Compound  Space group  Case  Method  Surface energy γ [J/m2]
tetragonal TaVO4  P-421m, tetragonal  (1 1 0) face  r2SCAN+rVV10  1.2
tetragonal AlSbO4  I41md, tetragonal  (1 1 0) face  r2SCAN+rVV10  1.7